First-principles data

tetragonal CsMnP [P4/nmm, no. 129], at a temperature of 300 K by r2SCAN+rVV10 → 3rd-order/2nd-order force ratio in percent for thermal displacements with classical statistics 21, four-phonon percentage of the total scattering rate of heat-carrying phonons 11, 100 × κC/(κP + κC) 1
orthorhombic strontium diiodide [Pnma, no. 62], at a temperature of 300 K by r2SCAN+rVV10 → lattice contribution to the thermal conductivity 0.98 W/(m K), lattice thermal conductivity κl in the absence of isotopic disorder 0.98 W/(m K), κph with boundary scattering for 100 nm grains 0.72 W/(m K), lattice contribution to the thermal diffusivity 1.0 mm²/s, volumetric heat capacity at constant volume 0.97 MJ/(m³ K), mode-heat-capacity-weighted average anharmonic linewidth as a percentage of frequency 3.5